First-principles data

compound; system; functional; remark; quadrupole coupling C_Q of ¹⁷O [MHz]; field-gradient asymmetry η
amorphous InGaZnO4 (a-InGaZnO4); "O atom (bonded to 2 In and 2 Zn; 3.24 Å from the defect) at an O vacancy (charge +2; the missing O was bonded to 1 In and 3 Zn; nearest metals Zn at 2.0 Å, In at 2.2 Å, Zn at 2.4 Å, Zn at 2.7 Å and Zn at 3.3 Å)"; r²SCAN; "such values missed their lab check; a learned potential made the glass; includes a lasting rearrangement of the glass"; 2.44; 0.64